Computed values

formula & symmetry & system & method & electronic DOS in a window of about ±0.4 eV centered on the Fermi energy [states/eV per atom] \\
\hline
Mg1 O1 Sc2 Y1 & P4/mmm, No. 123 & neutral V_O defect, 30 atoms per supercell & HISS & 0.592 \\
N1 Pd1 V3 & R-3m, No. 166 & O_N defect, 1 in every 7 substituted & DFT-HSE06 & 0.647 \\